DFT results

Compound & Space group & System & Method & Remark & Formation energy [eV] \\
\hline
Pt2NiCu2Al7 & #8 & neutral Al on the Cu site (AlCu) (next to 5 Al and 3 Ni), 36 atoms per supercell, pure elements as reference & HSE06 & doubtful: it includes the strain energy of another functional's geometry & 0.05 \\
Pb7HgTe8 & #47 & neutral Pb vacancy (VPb) (site 4 of 4), 32 atoms per supercell, pure elements as reference & revTPSS & doubtful: it includes the strain energy of another functional's geometry & 2.05 \\
Ca2Pd3Sb4 & I4/mmm & neutral Sb-on-Pd antisite (site 3 of 3), 36-atom cell, from the pure elements & MACE-MPA-0 (machine-learned potential) & - & 2.19 \\
Ti2Pd2Ni2InAl & P-4m2 & neutral Ni-on-In antisite, 32-atom cell, from the pure elements & HSE06 & doubtful: it includes the strain energy of another functional's geometry & 0.92 \\
Na2Te3Mo3O16 & #5 & neutral O vacancy (VO) (site 8 of 8), 24 atoms per supercell, pure elements as reference & HSE06 & - & 2.53 \\
Y6VO12 & #148 & neutral Cu interstitial (Cu_i), 38 atoms per supercell, pure elements as reference & PBEsol & - & -0.94 \\
Y8CSe3S4 & R-3m & neutral S-on-Se antisite, 32-atom cell, from the pure elements & LDA & doubtful: it includes the strain energy of another functional's geometry & -0.57 \\
Hf2ZrS4Se2 & #156 & neutral native S interstitial (S_i), 36 atoms per supercell, pure elements as reference & LDA & doubtful: it includes the strain energy of another functional's geometry & 0.23 \\
Ta3Nb5P8 & #1 & neutral Nb on the Ta site (NbTa) (site 1 of 2), 32 atoms per supercell, pure elements as reference & PBEsol & - & -0.15 \\
InAl6Sb7 & #160 & neutral Sb vacancy (VSb) (site 1 of 7), 42 atoms per supercell, pure elements as reference & r2SCAN+D3(BJ)-ATM & doubtful: it includes the strain energy of another functional's geometry & 4.12 \\
Ra2ZrO4 & #139 & neutral Zr vacancy (VZr), 35 atoms per supercell, pure elements as reference & HSE06 & doubtful: it includes the strain energy of another functional's geometry & 17.06 \\
PtBiSb & #198 & neutral Bi on the Pt site (BiPt), 24 atoms per supercell, pure elements as reference & HSE06 & doubtful: it includes the strain energy of another functional's geometry & 3.01 \\
V3W5 & #123 & neutral W vacancy (Vac_W) (next to 5 V and 9 W), 32-site supercell, μ_V at the V-rich limit & optPBE-vdW & doubtful: it includes the strain energy of another functional's geometry & 3.50 \\
MoIrCo3Ni3 & #115 & neutral Mo vacancy (VMo), 32 atoms per supercell, pure elements as reference & MACE-MPA-0 (machine-learned potential) & - & 1.81 \\
AgVF6 & P42/mcm & neutral F vacancy (site 2 of 2), 32-atom cell, from the pure elements & PBEsol & doubtful & 2.76 \\
VPd9Zn2 & #123 & neutral vanadium vacancy (Vac_V), 48 atoms per supercell, pure elements as reference & HSE06 & doubtful: it includes the strain energy of another functional's geometry & 2.78 \\
Pt5Ag3 & #8 & neutral Pt vacancy (VPt) (site 3 of 3), 32-site supercell, μ_Pt at the Pt-rich limit & r2SCAN & - & 1.41 \\
Pb4F7I & #63 & neutral Pb vacancy (VPb) (4-fold site), 24 atoms per supercell, pure elements as reference & optB88-vdW & - & 5.91 \\
Zr5S8 & #166 & neutral Zr vacancy (VZr) (site 2 of 3), 26-site supercell, μ_Zr at the Zr-rich limit & r2SCAN+D3(BJ) & - & 2.83 \\
In2Al2N3P & #6 & neutral Al vacancy (VAl) (next to 3 N and 1 P), 32 atoms per supercell, pure elements as reference & r2SCAN+SOC & doubtful: it includes the strain energy of another functional's geometry & 3.40 \\
CoPt6Ni5 & P4/mmm & neutral Ni vacancy (site 3 of 3), 48-atom cell, from the pure elements & PBEsol & - & 1.49 \\
Cs3ReO5 & #63 & neutral O vacancy (VO) (site 1 of 3), 36 atoms per supercell, pure elements as reference & MACE-MPA-0 (machine-learned potential) & - & 3.30 \\
Zn7S2Se5 & Cm & neutral Zn vacancy (site 6 of 7), 42-atom cell, from the pure elements & WC & doubtful: it includes the strain energy of another functional's geometry & 3.96 \\
Sc2MoGa5 & #107 & neutral Mo vacancy (VMo), 32 atoms per supercell, pure elements as reference & N12 & doubtful: it includes the strain energy of another functional's geometry & 1.47 \\